BEEF-vdW run on CoNiZnGe (space group #216), (110) surface, 8.1 Å film (remark: doubtful: it includes the strain energy of another functional's geometry) finished: γ_surf = 1.05 J/m2
DFT (PBEsol) run on Hf3Ti2C2N3 (space group Imm2), (010) surface, 4.5 Å film finished: γ_surf = 1.83 J/m2